PET-OMAD-S (machine-learned potential) run on ordered W0.5Mo0.5Pt (space group Cmmm) finished: bulk modulus = 295 GPa
PET-OMat-S (machine-learned potential) run on MnZn3O4 (space group P-43m) finished: bulk modulus = 120 GPa
GGA-PBEsol run on LaSi2NbO8 (space group I-4) finished: bulk modulus = 203 GPa
SevenNet-0+D3(BJ) (machine-learned potential) run on BaHfN2 (space group I-42d) finished: bulk modulus = 76 GPa
GGA-PBEsol run on Sn2Pb3Se6 (space group C2) finished: bulk modulus = 31 GPa
GGA-PBEsol run on BaAgO4 (space group P-1) (remark: doubtful: it relaxed to a cell whose proportions differ from the given one's by over 8%) finished: bulk modulus = 48 GPa
GGA-PBEsol run on BaIn2Te4 (space group P4/nbm) finished: bulk modulus = 23 GPa
Stillinger-Weber (force field) run on CdZn2SeTe2 (space group I-4m2) finished: bulk modulus = 56 GPa
GGA-PBEsol run on Mg3Hg4S5Se2 (space group R3m) finished: bulk modulus = 56 GPa
PET-OMat-S (machine-learned potential) run on PdNiIn2 (space group P4/mmm) finished: bulk modulus = 109 GPa
PET-OMat-S (machine-learned potential) run on ordered Ca0.2Sr0.8Se0.6S0.4 (space group Cm) finished: bulk modulus = 45 GPa
MACE-MPA-0 (machine-learned potential) run on SrZrSb (space group I4/mmm) finished: bulk modulus = 45 GPa